hybrid DFT (HSE06) gives rhombohedral Cd$_2$Zn$_3$S$_2$Te$_3$ (R3m) ((0001) biaxial strain, ε = +2.4%) a lowest optical phonon at the zone centre (negative if imaginary) of 27.17 cm⁻¹.
hybrid DFT (HSE06) gives In2Ga3NAs4 (R3m) a calculated band gap of 0.00 eV.
DFT-LDA gives CoPt2Pd2 (I4mm) a net magnetic moment of 0.56 μB per atom.
DFT (r2SCAN) gives trigonal KCaBiI$_6$ (P312) ((0001) biaxial strain, ε = -0.8%) a lattice constant a of 7.917 Å, a lattice constant c of 7.726 Å, a density of 4.156 g/cm³, a mean distance to the nearest neighbour of 3.148 Å, a shortest distance from Bi to its first shell of neighbours of 3.097 Å and a longest distance from Bi to its first shell of neighbours of 3.097 Å.
rVV10 predicts that trigonal VHfS$_3$Se (P3m1) has a net magnetic moment of 0.17 μB per atom.
hybrid DFT (HSE06) gives monoclinic Sr$_2$Li$_2$HfSe$_5$ (C2/m) ((001) biaxial strain, ε = -0.5%) a calculated band gap of 1.50 eV.
PET-MAD-S 1.6 (machine-learned potential) gives rhombohedral Ga$_3$Al$_2$P$_4$As (R3m) (remark: without LO-TO splitting) a highest zone-center phonon frequency of 458 cm⁻¹.
DFT (PBEsol) gives trigonal AgAsSe (P$\bar{3}$m1) (same cell size and shape as CuAsSe) a density of states within about 0.2 eV of the Fermi level of 0.343 states/eV per atom, a Drude plasma energy (mean over directions) of 3.549 eV, a Drude plasma energy (in the basal plane) of 3.982 eV, a Drude plasma energy (along c) of 2.465 eV, a resistivity times mean free path, ρλ (mean over directions) of 22.53 10⁻¹⁶ Ω m² and a resistivity times mean free path, ρλ (in the basal plane) of 18.18 10⁻¹⁶ Ω m².
r2SCAN0 predicts that tetragonal SrLu$_2$S$_2$H$_4$ (I4/mmm) ([100] axis strained uniaxially by -0.5%) has a calculated band gap of 2.06 eV.
DFT (r2SCAN) gives Sc4Au6CuPd (I4mm) a density of states within about 0.4 eV of the Fermi level of 0.369 states/eV per atom.
DFT (PBEsol) gives Ga2Al3N5 (R3m) (at 2 GPa) a volume of 10.7 Å³ per atom.
DFT (PBEsol) predicts that beta-TeO$_3$ (+2.4% biaxial strain parallel to (0001), zero out-of-plane strain) has a calculated smallest direct gap of 1.086 eV.
MACE-MPA-0 (machine-learned potential) gives ZnSc2HfO6 (R-3) a bulk modulus of 113 GPa.
sX-LDA predicts that trigonal B$_3$P$_2$Sb (P3m1) has a calculated smallest direct gap of 1.886 eV.
BEEF-vdW predicts that rhombohedral Sc$_2$TeS (R3m) ((11$\bar{2}$0) biaxial strain, ε = -1%) has a volume of 21.1 Å³ per atom.
rVV10 predicts that 2H-VSe$_2$ (P6$_3$/mmc) has a net magnetic moment of 0.31 μB per atom.
DFT (r2SCAN) gives cubic Rh$_3$Sn (Pm$\bar{3}$m) an electron-phonon coupling constant λ of 0.459 and an electrons' mean free path at 300 K of 4.475 nm.
DFT (PBEsol) predicts that orthorhombic BiMoN$_3$ (Cmcm) ((001) biaxial strain, ε = -3%) has a lowest optical phonon at the zone centre (negative if imaginary) of 61.04 cm⁻¹.
SCAN predicts that cubic LiAg$_2$Si (Fm$\bar{3}$m) has a density of states within about 0.2 eV of the Fermi level of 0.227 states/eV per atom and a mean Fermi velocity of 11.63 10⁵ m/s.
SevenNet-l3i5+D3(BJ) (machine-learned potential) gives MgIn2SiO6 (R-3) a shear modulus (Hill average) of 88.85 GPa, a Young's modulus (Hill average) of 220.5 GPa, an elastic constant C11 of 310.8 GPa, an elastic constant C12 of 114.8 GPa, an elastic constant C13 of 48.17 GPa and an elastic constant C33 of 252.6 GPa.
SG4 predicts that orthorhombic La$_3$Al$_2$ (Immm) (same cell size and shape as La$_3$In$_2$) (remark: without LO-TO splitting) has a highest zone-center phonon frequency of 266 cm⁻¹.
AM05 predicts that rhombohedral BaLaNO (R3m) (+1.5% biaxial strain parallel to (10$\bar{1}$0), zero out-of-plane strain) has an energy relative to the unstrained cell of 5.681 meV/atom and a mean in-plane stress, positive in tension of 2.990 GPa.
hybrid DFT (HSE06) predicts that triclinic Al$_3$GaPAs$_2$Sb (P1) has a volume of 23.7 Å³ per atom.
DFT (r2SCAN) predicts that monoclinic ScTaO$_4$ (P2$_1$/c) has a lowest optical phonon at the zone centre (negative if imaginary) of 74.15 cm⁻¹.